crystal & space group & functional & calculated band gap [eV] \\
\hline
Ra2AcOsO6 & Fm-3m & r2SCAN & 0.97 \\
tetragonal Ba$_{2}$AgPuO$_{6}$ & I4/m & HSE06 & 2.21 \\
monoclinic Ag$_{3}$NpCl$_{7}$ & Cm & r2SCAN+U & 1.21 \\
CaY2Se3 & P-3m1 & r2SCAN & 0.00 \\
pseudobrookite-type FeTi$_{2}$O$_{5}$ & - & HSE06 & 1.97 \\
AgBe₂Cl₆ & C2/c & HSE06 & 0.00 \\
Cs4RbCuSb2 & R-3m & HSE06 & 1.38 \\
hexagonal Hf$_{3}$Ti$_{3}$Sn & P6$_{3}$/m & r2SCAN & 0.00 \\
tetragonal CaPt$_{2}$As$_{2}$ & P4/nmm & HSE06 & 0.00 \\
Pt6CuGa & P4/mmm & r2SCAN & 0.00 \\
triclinic C$_{10}$H$_{12}$O$_{14}$Y$_{2}$ & P$\bar{1}$ & HSE06 & 5.49 \\
NpCl3 & Cmcm & HSE06 & 3.38 \\
Rb2LiAlCl6 & Fm-3m & HSE06 & 5.50 \\
Ba2Mn3Bi2O2 & I4/mmm & HSE06 & 0.85 \\
hexagonal RbLaSe$_{2}$ & P6$_{3}$/mmc & HSE06 & 3.05 \\
trigonal KAgOsBr$_{6}$ & P312 & HSE06 & 1.18 \\